Relaxed structures from a DFT study of these cases:
- an As vacancy with added H near the interface of Al2O3 on In-terminated InAs(001)
- an As vacancy near the interface of Al2O3 on In-terminated InAs(001)

They can include metastable forms and reference structures, such as a clean host or a free molecule. Learned potentials proposed many of the starting structures, and made any amorphous part.

A periodic cell (Al62As40H3In48O104, charge +1), relaxed in r2SCAN:
257
Lattice="12.2171 0 0 0 12.2171 0 -0.1269 -0.2775 28.9809" pbc="T T T"
In 3.287 5.419 0.005
O 10.108 10.024 0.029
In 2.686 0.152 0.315
In 11.929 9.03 0.419
In 8.933 6.096 0.499
In 6.291 8.707 0.478
In 6.172 2.939 0.558
In 9.166 11.856 0.596
As 1.388 4.162 1.427
As 4.435 7.288 1.632
As 4.397 1.478 1.831
As 1.446 10.547 1.755
As 10.725 1.305 1.879
As 10.655 7.359 1.989
As 7.386 10.57 1.971
As 7.551 4.531 2.086
In 0.085 5.777 3.2
In 2.99 8.936 3.177
In 9.19 2.914 3.323
In 2.867 3.001 3.311
In 9.06 8.965 3.296
In 0.027 12.054 3.405
In 5.848 12.118 3.382
In 5.912 6.005 3.452
As 7.512 1.419 4.8
As 1.497 7.413 4.778
As 4.431 10.46 4.85
As 10.652 10.464 4.833
As 1.496 1.395 4.915
As 4.416 4.428 4.927
As 10.709 4.412 4.861
As 7.525 7.52 4.9
In 8.742 11.72 6.068
In 9.097 5.944 6.325
In 5.997 2.9 6.413
In 0.017 2.964 6.405
In 12.157 8.895 6.361
In 5.993 9.003 6.427
In 2.983 12.029 6.401
In 2.971 6.002 6.457
H 9.926 0.782 7.251
As 4.501 1.345 7.932
As 7.557 4.448 7.886
As 10.606 7.419 7.915
As 1.435 10.492 7.878
As 1.47 4.459 7.994
As 4.533 7.482 7.983
As 7.503 10.517 8.01
As 10.815 1.608 8.187
In 3.027 9.072 9.442
In 2.992 2.887 9.469
In 6.06 5.934 9.501
In 12.086 5.908 9.513
In 9.104 8.954 9.455
In -0.014 11.971 9.504
In 6.017 12.124 9.538
In 9.001 3.019 9.554
As 1.503 7.471 10.854
As 1.44 1.371 11
As 4.542 4.359 11.002
As 7.586 7.461 11.027
As 10.605 10.514 10.969
As 4.486 10.598 11.043
As 7.55 1.442 11.06
As 10.579 4.409 11.127
In 2.97 5.942 12.405
In 0.039 8.993 12.376
In 6.024 9.003 12.518
In 9.114 12.089 12.496
In 2.979 -0.048 12.595
In 12.105 2.798 12.605
In 6.012 2.906 12.68
In 9.105 6.005 12.665
As 4.386 7.497 13.924
As 10.84 7.517 13.931
As 7.488 10.662 13.944
As 1.449 4.428 13.977
As 1.41 10.571 13.988
As 10.653 1.218 14.205
As 4.461 1.39 14.247
As 7.464 4.534 14.217
In 9.202 9.163 15.182
In 8.779 2.596 15.393
In 0.013 5.942 15.54
In 2.929 9.133 15.543
In 3.185 3.295 15.55
H 8.229 7.712 15.629
In 5.728 6.004 15.664
In 5.89 11.878 15.742
In 12.007 11.672 15.752
O 7.204 1.329 16.017
O 4.74 10.086 16.122
O 10.998 9.904 16.276
O 4.007 5.017 16.529
O 10.877 5.11 16.741
O 6.389 7.548 16.937
O 1.388 6.713 16.996
O 3.779 7.705 17.136
O 1.189 0.069 17.234
Al 5.168 8.768 17.226
O 8.301 9.807 17.273
O 2.381 2.612 17.35
O 8.931 2.672 17.436
O 1.741 9.626 17.487
Al 3.032 6.109 17.608
O 9.743 7.725 17.596
Al 7.953 8.065 17.604
Al 9.791 5.946 17.741
Al 7.256 1.362 17.789
O 11.453 1.768 17.791
O 8.141 5.338 17.811
Al 0.923 1.678 17.94
Al 10.735 9.194 17.866
O 6.007 0.078 17.951
Al 1.323 8.072 18.14
Al 1.852 11.141 18.401
O 8.656 0.463 18.455
Al 8.665 10.956 18.539
Al 8.205 3.787 18.582
O 5.707 9.63 18.617
Al 9.979 1.755 18.72
O 6.714 2.795 18.744
O 10.426 10.666 18.811
O 11.995 8.459 18.927
O 3.422 11.476 18.933
Al 2.93 3.132 18.974
O 2.604 4.871 18.964
Al 5.098 11.24 19.011
O 2.434 7.351 19.304
O 7.567 7.706 19.33
O 5.51 5.133 19.443
O 10.014 5.884 19.484
O 1.588 2.122 19.602
O 9.197 3.047 19.871
Al 6.371 6.511 19.913
O 0.778 11.528 19.889
O 8.034 10.223 19.963
O 4.223 2.642 20.099
Al 5.787 3.546 20.062
Al 6.566 9.166 20.21
Al 11.185 11.517 20.164
O 10.61 0.944 20.316
O 0.23 6.187 20.343
Al 1.939 5.695 20.433
O 5.265 7.831 20.362
O 11.543 3.399 20.478
Al 11.129 5.046 20.538
Al 3.555 7.919 20.549
Al 11.637 7.829 20.58
Al 9.063 6.623 20.841
O 5.543 10.79 20.779
Al 0.827 2.798 21.042
O 9.893 8.168 20.963
O 2.972 9.425 21.243
O 7.462 6.082 21.258
Al 1.533 -0.057 21.424
Al 10.089 2.406 21.371
Al 8.926 9.742 21.441
O 3.09 6.518 21.507
O 10.606 10.542 21.537
O 3.29 0.089 21.632
O 6.689 3.592 21.589
O 1.715 4.228 21.577
O 5.92 1.094 21.668
Al 4.22 1.65 21.653
O 10.117 5.536 21.879
O 7.353 8.816 21.945
Al 4.084 10.656 21.939
O 0.302 8.283 21.978
O 0.828 1.405 22.112
O 8.274 11.18 22.35
Al 6.594 11.746 22.25
O 8.767 1.689 22.355
Al 1.661 9.341 22.524
O 0.845 10.939 22.478
Al 7.07 2.184 22.615
Al 7.087 5.157 22.728
O 3.825 2.709 22.947
O 10.987 2.987 22.932
O 5.28 5.18 23.004
Al 4.033 6.421 22.968
Al 11.42 10.772 23.11
O 4.825 7.934 23.171
O 5.362 10.944 23.186
Al 8.981 0.213 23.447
Al 1.503 4.582 23.357
O 0.133 5.619 23.413
Al 6.539 8.166 23.394
O 10.855 0.228 23.515
O 8.467 4.349 23.522
Al 10.445 4.968 23.59
O 3.017 10.401 23.608
Al 12.073 1.707 23.653
O 7.157 0.59 23.798
Al 0.017 7.434 23.796
Al 4.79 3.743 23.921
O 1.793 8.231 23.857
O 2.844 5.576 24.042
O 7.234 6.631 23.982
O 6.342 2.862 24.198
O 11.494 9.375 24.187
O 1.077 3.145 24.28
O 10.474 6.737 24.303
Al 4.262 11.328 24.457
O 8.944 11.347 24.945
O 6.583 9.09 24.977
O 4.499 0.703 25.073
Al 8.346 3.635 25.125
Al 2.692 9.176 25.071
O 0.653 0.898 25.236
Al 6.493 1.291 25.341
O 10.08 4.142 25.341
Al 7.501 10.479 25.537
O 4.508 4.527 25.557
Al 3.405 5.95 25.721
O 0.361 7.512 25.696
Al 7.343 6.419 25.772
O 3.585 7.748 25.784
O 4.224 10.162 25.787
O 8.181 2.018 25.907
Al 1.325 2.463 25.88
Al 12.006 9.272 25.904
Al 10.48 6.913 26.035
O 1.456 10.142 26.017
O 7.27 4.638 26.16
Al 5.221 8.439 26.178
O 6.465 11.746 26.234
O 11.408 10.916 26.418
Al 0.702 11.777 26.407
O 8.773 7.131 26.496
Al 9.728 11.185 26.533
Al 4.109 1.405 26.648
O 5.873 6.878 26.572
O 5.66 2.254 26.744
O 2.771 2.396 26.762
Al 5.681 4.061 26.773
Al 10.906 4.035 26.872
O 8.451 9.979 26.931
O 0.179 3.117 27.02
O 10.765 8.444 26.986
O 2.295 5.632 27.055
O 11.407 5.714 27.088
Al 5.125 10.985 27.119
Al 0.77 6.589 27.173
Al 8.746 1.786 27.6
O 9.563 0.23 27.689
O 5.52 9.404 27.727
O 4.056 -0.024 27.752
Al 9.103 8.577 27.77
O 0.966 0.347 27.993
O 10.059 2.912 27.956
H 9.046 5.018 28.002
O 5.04 4.263 28.409
O 0.997 7.572 28.548
In 11.939 2.022 28.794
O 7.584 1.514 28.857
O 8.022 7.725 28.94

A periodic cell (Al62As40H3In48O104, net moment 1 μB), relaxed in r2SCAN:
257
Lattice="12.2171 0 0 0 12.2171 0 -0.1269 -0.2775 28.9809" pbc="T T T"
In 3.293 5.419 0.002
O 10.121 10.032 0.006
In 2.682 0.172 0.308
In 11.937 9.042 0.446
In 8.935 6.106 0.505
In 6.298 8.716 0.483
In 6.174 2.962 0.577
In 9.185 11.854 0.606
As 1.388 4.17 1.42
As 4.436 7.296 1.621
As 4.394 1.49 1.827
As 1.455 10.566 1.757
As 10.73 1.319 1.872
As 10.654 7.369 1.999
As 7.389 10.58 1.97
As 7.552 4.554 2.094
In 0.086 5.782 3.21
In 2.994 8.943 3.177
In 9.186 2.92 3.323
In 2.862 3.008 3.311
In 9.058 8.974 3.311
In 0.024 12.064 3.405
In 5.846 12.13 3.382
In 5.907 6.024 3.457
As 7.506 1.433 4.794
As 1.499 7.423 4.774
As 4.432 10.47 4.849
As 10.655 10.476 4.834
As 1.495 1.403 4.916
As 4.41 4.439 4.921
As 10.706 4.418 4.861
As 7.52 7.531 4.91
In 8.74 11.736 6.064
In 9.095 5.95 6.331
In 5.989 2.91 6.407
In 0.017 2.974 6.407
In 12.157 8.903 6.36
In 5.995 9.022 6.438
In 2.984 12.038 6.404
In 2.969 6.012 6.455
H 9.934 0.773 7.26
As 4.502 1.354 7.932
As 7.551 4.452 7.887
As 10.606 7.429 7.913
As 1.435 10.499 7.88
As 1.472 4.468 7.992
As 4.533 7.489 7.982
As 7.51 10.534 8.013
As 10.817 1.612 8.19
In 3.027 9.078 9.443
In 6.018 -0.087 9.538
In 2.99 2.893 9.468
In 6.057 5.939 9.504
In 12.083 5.914 9.509
In 9.102 8.96 9.453
In -0.009 11.979 9.511
In 8.999 3.022 9.553
As 1.502 7.475 10.855
As 1.444 1.38 11.005
As 4.539 4.364 11.007
As 7.586 7.465 11.026
As 10.604 10.52 10.971
As 4.487 10.603 11.043
As 7.549 1.447 11.065
As 10.579 4.413 11.121
In 2.966 5.947 12.408
In 0.04 9.002 12.375
In 9.119 -0.119 12.5
In 6.021 9.003 12.51
In 2.983 -0.042 12.592
In 12.098 2.801 12.601
In 6.017 2.917 12.683
In 9.1 6 12.656
As 4.389 7.498 13.928
As 10.838 7.515 13.922
As 7.491 10.658 13.942
As 1.445 4.43 13.98
As 1.414 10.577 13.988
As 10.659 1.221 14.215
As 4.467 1.392 14.248
As 7.468 4.54 14.226
In 9.212 9.164 15.173
In 8.781 2.596 15.388
In 3.188 3.297 15.544
In 0.01 5.948 15.536
In 2.93 9.133 15.531
In 5.727 6.001 15.665
H 8.239 7.718 15.654
In 12.01 11.666 15.746
In 5.895 11.876 15.736
O 7.209 1.326 16.02
O 4.733 10.091 16.132
O 11.004 9.893 16.279
O 4.004 5.015 16.537
O 10.878 5.12 16.748
O 6.383 7.553 16.942
O 1.385 6.713 17.002
O 1.187 0.074 17.238
O 3.773 7.706 17.152
Al 5.16 8.769 17.229
O 8.297 9.818 17.271
O 2.383 2.616 17.35
O 8.931 2.673 17.437
O 1.744 9.632 17.492
Al 3.028 6.107 17.604
O 9.74 7.731 17.608
Al 7.952 8.076 17.593
Al 9.789 5.953 17.743
Al 7.26 1.364 17.787
O 11.458 1.788 17.802
O 8.14 5.343 17.822
Al 0.926 1.684 17.939
Al 10.738 9.194 17.867
O 6.011 0.082 17.957
Al 1.328 8.077 18.139
Al 1.855 11.147 18.4
O 8.659 0.468 18.461
Al 8.666 10.961 18.537
Al 8.207 3.788 18.583
O 5.703 9.633 18.619
Al 9.981 1.761 18.721
O 6.717 2.797 18.745
O 10.428 10.669 18.81
O 11.998 8.462 18.927
O 3.423 11.485 18.939
Al 2.932 3.138 18.97
O 2.603 4.875 18.966
Al 5.099 11.245 19.009
O 2.424 7.356 19.316
O 7.568 7.714 19.325
O 5.507 5.137 19.442
O 10.016 5.89 19.486
O 1.593 2.126 19.604
O 9.2 3.053 19.874
Al 6.375 6.514 19.901
O 0.779 11.532 19.89
O 8.036 10.228 19.962
O 4.225 2.646 20.095
Al 5.788 3.55 20.058
Al 6.569 9.168 20.205
Al 11.187 11.522 20.161
O 10.611 0.947 20.318
O 0.229 6.188 20.347
Al 1.94 5.704 20.432
O 5.267 7.831 20.36
O 11.546 3.402 20.482
Al 11.128 5.047 20.538
Al 3.558 7.922 20.548
Al 11.638 7.83 20.577
Al 9.064 6.627 20.839
O 5.546 10.795 20.778
Al 0.832 2.804 21.042
O 9.895 8.171 20.963
O 7.462 6.083 21.25
O 2.976 9.429 21.239
Al 1.535 -0.051 21.42
Al 10.092 2.408 21.372
Al 8.928 9.746 21.437
O 3.094 6.521 21.508
O 10.608 10.545 21.533
O 3.292 0.094 21.631
Al 4.222 1.653 21.648
O 6.691 3.594 21.583
O 1.718 4.235 21.576
O 5.922 1.096 21.664
O 10.116 5.538 21.878
O 7.356 8.818 21.941
Al 4.086 10.661 21.937
O 0.305 8.289 21.972
O 0.83 1.41 22.109
Al 6.596 11.748 22.246
O 8.276 11.181 22.348
O 8.768 1.69 22.353
Al 1.664 9.346 22.518
O 0.848 10.945 22.475
Al 7.072 2.186 22.61
Al 7.088 5.158 22.72
O 3.826 2.714 22.94
O 10.986 2.988 22.932
O 5.282 5.182 23
Al 4.036 6.424 22.968
Al 11.422 10.777 23.105
O 4.828 7.936 23.167
O 5.365 10.945 23.183
Al 8.982 0.215 23.447
Al 1.506 4.59 23.355
O 0.135 5.626 23.41
Al 6.541 8.169 23.389
O 10.855 0.23 23.509
O 8.467 4.35 23.516
Al 10.446 4.976 23.588
O 3.02 10.405 23.602
Al 12.074 1.711 23.65
O 7.158 0.592 23.792
Al 0.02 7.442 23.794
O 1.797 8.235 23.847
Al 4.791 3.745 23.918
O 2.847 5.582 24.041
O 7.237 6.632 23.972
O 6.342 2.863 24.187
O 11.498 9.378 24.177
O 1.08 3.151 24.271
O 10.474 6.745 24.295
Al 4.265 11.329 24.454
O 8.944 11.349 24.944
O 6.583 9.092 24.97
O 4.494 0.706 25.06
Al 8.351 3.638 25.12
Al 2.69 9.18 25.067
O 0.651 0.906 25.224
Al 6.496 1.295 25.334
O 10.082 4.154 25.334
Al 7.5 10.482 25.532
O 4.511 4.528 25.552
Al 3.412 5.955 25.722
O 0.367 7.521 25.686
Al 7.339 6.417 25.764
O 3.583 7.755 25.778
O 4.224 10.165 25.784
O 8.186 2.02 25.896
Al 1.326 2.47 25.872
Al 12.003 9.277 25.898
Al 10.472 6.916 26.027
O 1.453 10.15 26.003
O 7.271 4.638 26.151
Al 5.22 8.443 26.173
O 6.46 11.748 26.223
O 11.404 10.925 26.405
Al 0.699 11.784 26.396
O 8.766 7.129 26.487
Al 9.724 11.184 26.538
Al 4.111 1.405 26.639
O 5.863 6.875 26.551
O 5.66 2.254 26.723
O 2.775 2.401 26.747
Al 5.684 4.056 26.768
Al 10.909 4.044 26.866
O 8.444 9.978 26.925
O 0.185 3.133 27.006
O 10.753 8.452 26.957
O 2.295 5.643 27.05
O 11.408 5.724 27.076
Al 5.127 10.987 27.118
Al 0.77 6.601 27.166
Al 8.746 1.792 27.597
O 4.059 -0.02 27.745
O 9.546 0.229 27.688
O 5.525 9.404 27.72
Al 9.106 8.581 27.763
O 10.066 2.913 27.942
O 0.968 0.358 27.974
H 9.069 5.029 28.009
O 5.046 4.265 28.399
O 0.988 7.598 28.53
O 7.574 1.546 28.845
In 11.958 2.04 28.795
O 8.025 7.732 28.93

A periodic cell (Al62As40H3In48O104, charge -1), relaxed in r2SCAN:
257
Lattice="12.2171 0 0 0 12.2171 0 -0.1269 -0.2775 28.9809" pbc="T T T"
In 3.294 5.455 0.029
In 2.695 0.182 0.333
In 8.948 6.126 0.549
In 6.314 8.752 0.509
In 11.951 9.038 0.502
In 6.162 3.004 0.628
In 9.25 11.837 0.646
As 1.395 4.189 1.438
As 4.451 7.324 1.644
As 1.472 10.576 1.778
As 10.741 1.349 1.906
As 4.41 1.491 1.865
As 7.41 10.609 1.982
As 7.564 4.577 2.133
As 10.639 7.405 2.055
In 0.087 5.805 3.233
In 3.001 8.953 3.223
In 2.862 3.009 3.341
In 9.142 2.908 3.408
In 9.057 9.037 3.389
In 0.035 12.066 3.439
In 5.923 12.172 3.446
In 5.913 6.045 3.493
As 1.492 7.434 4.8
As 4.463 10.496 4.843
As 1.487 1.424 4.949
As 7.593 1.361 4.917
As 4.418 4.446 4.94
As 10.713 4.435 4.866
As 7.525 7.552 4.941
As 10.641 10.541 4.864
In 6.037 2.911 6.396
In 9.111 5.965 6.356
In 12.151 8.985 6.384
In 3.029 12.071 6.409
In 12.161 2.945 6.462
In 2.958 6.008 6.477
In 6.017 9.071 6.459
In 9.171 12.015 6.506
As 10.551 1.525 7.944
As 7.546 4.478 7.902
As 10.615 7.454 7.927
As 1.543 10.484 7.863
H 10.635 10.649 7.945
As 4.515 1.397 7.953
As 1.46 4.445 8
As 4.546 7.494 7.979
As 7.514 10.586 7.998
In 11.751 11.69 9.072
In 9.113 9.041 9.439
In 2.896 2.816 9.52
In 9.033 2.996 9.489
In 6.037 5.934 9.51
In 12.071 5.906 9.494
In 3.062 9.073 9.46
In 6.018 12.123 9.532
As 1.249 1.196 10.82
As 1.492 7.478 10.849
As 4.496 4.341 10.987
As 7.583 7.473 11.005
As 7.552 1.465 11.051
As 10.573 4.394 11.108
As 10.57 10.5 11.09
As 4.484 10.62 11.066
In 2.944 5.932 12.395
In 0.045 8.988 12.4
In 9.091 -0.094 12.525
In 2.894 0.019 12.489
In 12.149 2.741 12.495
In 6.026 9.004 12.497
In 9.091 5.996 12.617
In 5.994 2.91 12.652
As 4.371 7.5 13.91
As 10.83 7.484 13.929
As 1.422 4.399 13.958
As 1.428 10.589 13.974
As 7.476 10.656 13.957
As 10.665 1.252 14.206
As 4.428 1.375 14.205
As 7.453 4.533 14.201
In 9.211 9.156 15.156
In 8.77 2.6 15.378
In 3.178 3.282 15.516
In -0.001 5.912 15.532
In 2.932 9.145 15.513
In 5.72 6.007 15.628
H 8.232 7.718 15.667
In 12.005 11.667 15.707
In 5.87 11.884 15.713
O 7.19 1.335 16.01
O 4.723 10.089 16.143
O 10.995 9.904 16.269
O 4.002 5.005 16.509
O 10.892 5.099 16.784
O 6.369 7.54 16.94
O 1.379 6.699 16.997
O 1.167 0.075 17.23
O 3.758 7.699 17.162
Al 5.149 8.76 17.23
O 2.381 2.617 17.343
O 8.301 9.805 17.275
O 8.918 2.666 17.433
O 1.738 9.629 17.484
Al 3.025 6.09 17.572
O 9.742 7.723 17.604
Al 7.949 8.061 17.575
Al 7.252 1.361 17.776
O 11.454 1.805 17.814
O 8.145 5.341 17.827
Al 9.794 5.948 17.753
O 6 0.083 17.947
Al 0.921 1.687 17.93
Al 10.731 9.194 17.854
Al 1.329 8.071 18.128
Al 1.844 11.147 18.386
O 8.652 0.463 18.454
Al 8.662 10.954 18.533
Al 8.202 3.784 18.578
O 5.694 9.63 18.618
Al 9.972 1.759 18.717
O 6.713 2.792 18.745
O 10.423 10.665 18.808
O 11.993 8.458 18.914
O 3.411 11.486 18.931
Al 2.932 3.141 18.961
O 2.608 4.881 18.957
Al 5.089 11.243 18.998
O 2.401 7.366 19.334
O 7.561 7.717 19.316
O 5.511 5.135 19.441
O 10.014 5.894 19.496
O 1.592 2.132 19.599
O 9.198 3.053 19.871
Al 6.374 6.515 19.897
O 0.773 11.536 19.883
O 8.03 10.233 19.965
O 4.222 2.648 20.093
Al 5.788 3.548 20.057
Al 6.565 9.168 20.198
Al 11.182 11.521 20.156
O 10.602 0.945 20.317
O 0.224 6.185 20.349
Al 1.941 5.716 20.422
O 5.264 7.83 20.36
O 11.542 3.401 20.497
Al 11.125 5.047 20.545
Al 3.554 7.924 20.549
Al 11.637 7.832 20.566
Al 9.064 6.627 20.849
O 5.54 10.8 20.773
Al 0.836 2.809 21.039
O 9.893 8.172 20.966
O 2.977 9.434 21.239
O 7.459 6.085 21.251
Al 1.53 -0.045 21.412
Al 10.089 2.407 21.373
Al 8.925 9.746 21.437
O 3.098 6.519 21.509
O 10.604 10.548 21.531
O 3.287 0.101 21.625
Al 4.219 1.658 21.648
O 6.69 3.594 21.583
O 1.72 4.241 21.573
O 5.918 1.099 21.667
O 10.11 5.533 21.885
O 7.352 8.818 21.94
Al 4.083 10.668 21.933
O 0.302 8.295 21.962
O 0.825 1.415 22.108
Al 6.595 11.749 22.247
O 8.764 1.687 22.353
O 8.274 11.178 22.357
Al 1.66 9.352 22.51
O 0.845 10.951 22.468
Al 7.07 2.188 22.613
Al 7.084 5.157 22.721
O 3.821 2.719 22.938
O 10.976 2.991 22.945
O 5.279 5.18 23.004
Al 4.035 6.424 22.971
Al 11.421 10.782 23.102
O 4.827 7.936 23.17
O 5.361 10.946 23.18
Al 1.511 4.593 23.355
O 0.138 5.628 23.411
Al 6.54 8.17 23.39
Al 8.979 0.214 23.456
O 10.852 0.233 23.508
O 8.459 4.345 23.522
Al 10.449 4.97 23.593
O 3.016 10.411 23.601
Al 12.071 1.715 23.655
O 7.155 0.591 23.795
Al 0.024 7.445 23.798
O 1.798 8.239 23.836
Al 4.787 3.744 23.924
O 2.849 5.586 24.049
O 7.236 6.632 23.971
O 6.335 2.861 24.185
O 11.5 9.386 24.174
O 1.079 3.154 24.273
O 10.477 6.745 24.292
Al 4.263 11.327 24.455
O 6.58 9.095 24.97
O 8.943 11.354 24.958
O 4.484 0.704 25.057
Al 8.348 3.64 25.13
Al 2.677 9.186 25.067
O 0.638 0.914 25.236
Al 6.493 1.297 25.338
O 10.078 4.162 25.341
Al 7.497 10.483 25.539
O 4.507 4.524 25.556
Al 3.422 5.962 25.733
O 0.385 7.537 25.683
Al 7.323 6.41 25.764
O 3.57 7.766 25.78
O 4.22 10.166 25.786
O 8.184 2.02 25.898
Al 1.319 2.476 25.879
Al 11.995 9.285 25.9
Al 10.453 6.911 26.022
O 1.446 10.163 26.003
O 7.261 4.634 26.159
Al 5.209 8.449 26.173
O 6.453 11.748 26.223
O 11.397 10.934 26.416
Al 0.693 11.794 26.415
O 5.835 6.867 26.527
O 8.75 7.117 26.487
Al 4.105 1.402 26.638
Al 9.714 11.184 26.561
O 5.649 2.253 26.712
O 2.772 2.399 26.742
Al 5.674 4.048 26.778
Al 10.908 4.05 26.874
O 10.735 8.451 26.924
O 8.434 9.974 26.932
O 0.187 3.143 27.019
O 2.302 5.658 27.062
O 11.411 5.732 27.064
Al 5.122 10.987 27.124
Al 0.771 6.614 27.163
Al 8.731 1.802 27.612
O 4.052 -0.02 27.747
O 9.513 0.228 27.711
O 5.523 9.402 27.722
Al 9.11 8.579 27.763
O 10.067 2.912 27.938
O 0.972 0.369 27.993
H 9.108 5.053 28.052
O 5.031 4.273 28.404
O 0.975 7.61 28.529
O 7.543 1.616 28.84
In 11.958 2.061 28.821
O 8.025 7.739 28.929
O 10.027 9.755 28.963
